Calculated properties

low-density a-InGaZnO$_4$ model with ρ = 4.75 g·cm⁻³, O atom (neighbours Zn at 1.82 Å (which has 3 O), In at 2.07 Å (6 O), In at 2.12 Å (5 O)), defect-free, quenched sample 7, 1 eV broadening, energy scale calibrated to ZnO's measured peak by r2SCAN with half a core hole (remark: not checked against measurements; a learned potential made the glass) => peak absorption cross section at the oxygen K edge (1st peak out of 3) 0.97 Mb, O K-edge XANES peak height (absolute cross section, 2nd of 3 peaks) 0.72 Mb, O K-edge NEXAFS cross section at the 3rd of 3 maxima 0.77 Mb
amorphous In-Zn mixed oxide with a molar In-to-Zn ratio of 1:2, O atom (neighbours Zn at 1.97 Å (which has 4 O), Zn at 1.99 Å (4 O), Zn at 2.09 Å (4 O), In at 2.16 Å (5 O)), defect-free, quenched sample 4, 1 eV broadening, energy scale calibrated to ZnO's measured peak by LAK with a full core hole on r2SCAN geometries (remark: not checked against measurements; a learned potential made the glass) => peak absorption cross section at the oxygen K edge (1st peak out of 2) 0.86 Mb, O K-edge XANES peak height (absolute cross section, 2nd of 2 peaks) 0.85 Mb
amorphous In-Ga mixed oxide with a molar In-to-Ga ratio of 1:5, O atom (neighbours Ga at 1.84 Å (which has 5 O), Ga at 1.92 Å (5 O), In at 2.07 Å (5 O)), defect-free, quenched sample 1, 1 eV broadening, energy scale calibrated to ZnO's measured peak by LAK with a full core hole on r2SCAN geometries (remark: not checked against measurements; a learned potential made the glass) => peak absorption cross section at the oxygen K edge (1st peak out of 3) 1.18 Mb, O K-edge XANES peak height (absolute cross section, 2nd of 3 peaks) 0.80 Mb, O K-edge NEXAFS cross section at the 3rd of 3 maxima 0.63 Mb
amorphous In-Zn oxide (In:Zn = 5:1), O atom (neighbours In at 2.07 Å (which has 5 O), In at 2.08 Å (5 O), In at 2.08 Å (6 O)), defect-free, quenched sample 6, 1 eV broadening, energy scale calibrated to ZnO's measured peak by r2SCAN with half a core hole (remark: not checked against measurements; a learned potential made the glass) => peak absorption cross section at the oxygen K edge (1st peak out of 4) 1.13 Mb, O K-edge XANES peak height (absolute cross section, 2nd of 4 peaks) 0.65 Mb, O K-edge NEXAFS cross section at the 3rd of 4 maxima 0.86 Mb, O K-edge XAS intensity at the top of peak 4 of 4 (as a cross section) 0.55 Mb